{"formula": "BaGeN₂", "sg": "C2/c, monoclinic", "xc": "r2SCAN meta-GGA", "mass density [g/cm3]": 5.31, "decomposition energy ΔE_d (compound minus competing phases) [meV atom⁻¹]": 178, "cohesive energy [eV per atom]": 4.38}
{"formula": "La₂AlVO₆", "sg": "C2/m, monoclinic", "xc": "r2SCAN+U", "mass density [g/cm3]": 6.50, "decomposition energy ΔE_d (compound minus competing phases) [meV atom⁻¹]": 9}